| Compound | Space group | Functional | Result |
|---|---|---|---|
| FeCo4Ga3 | P4/mmm | DFT-r2SCAN | Fe–Co nearest-neighbor distance 2.45 Å; Co–Ga nearest-neighbor distance 2.48 Å |
| Cs2SrPu2O7 | I4/mmm | DFT-r2SCAN | E_form -2.8 eV/atom |